DFT results

SnFeRuZr (F-43m, #216) by DFT (PBEsol) => C44 102.6 GPa, Voigt-Reuss-Hill Poisson ratio ν_VRH 0.280, polycrystalline longitudinal elastic wave velocity vl 5.871 km s⁻¹, aggregate shear-wave velocity VS 3.244 km s⁻¹, elastic Debye temperature θD 430.9 K
ZnRh2Ba2 (R-3m, #166), -0.8% biaxial strain in the (0001) plane by HSE06 hybrid DFT => density of states within about 0.2 eV of the Fermi energy 0.423 states/eV per atom, strain energy per atom 1.694 meV/atom, mean biaxial stress (tension positive) -1.095 GPa
NbHfPb2O6 (R3m, #160) by HSE06 hybrid DFT (remark: doubtful: a missing or small moment may come from starting with too little spin, or none) => calculated Eg 0.00 eV
CdLiAs (R-3m, #166) by BEEF-vdW => volume per atom 23.4 Å³/atom
Al2SnSe (I-42d) by PET-OMAD-S (machine-learned potential) => isotropic shear modulus μ (Hill approximation) 22.44 GPa, Young's modulus E in the Hill approximation 58.32 GPa, C11 68.41 GPa, C12 41.16 GPa, C13 36.93 GPa, C33 69.08 GPa
Zn4AuCuLa2Ge2 (Amm2, #38) by PET-MAD-S 1.6 (machine-learned potential) => isotropic shear modulus μ (Hill approximation) 32.49 GPa, Young's modulus E in the Hill approximation 86.26 GPa, highest Γ-point phonon frequency of the simulation cell 231.8 cm⁻¹, energy of mixing ΔE_mix (reference states: LaAuZn2Ge and LaCuZn2Ge, both in space group I4mm) 0.084 meV/atom, Voigt-Reuss-Hill Poisson ratio ν_VRH 0.328, polycrystalline longitudinal elastic wave velocity vl 3.956 km s⁻¹
Al6GaAs7 (I-4m2, #119) by HSE06 hybrid DFT => calculated smallest direct gap 2.122 eV
Li4OI2 (I4/mmm) by r2SCAN meta-GGA (remark: doubtful) => mh* (harmonic average over directions) 1.694 m_0
PdAuCuSn (P-1) by PET-MAD-S 1.6 (machine-learned potential) => volume per atom 16.4 Å³/atom
SnRuCoMn (Pmmm, #47) by DFT-LDA => net spin moment 1.01 μB/atom
SrO2 (Cmcm, #63), on the lattice of CaO2 by HSE06 hybrid DFT => calculated smallest direct gap 5.194 eV
SrZrPt2 (P4/mmm) by PET-OMat-S (machine-learned potential) => volume per atom 22.2 Å³/atom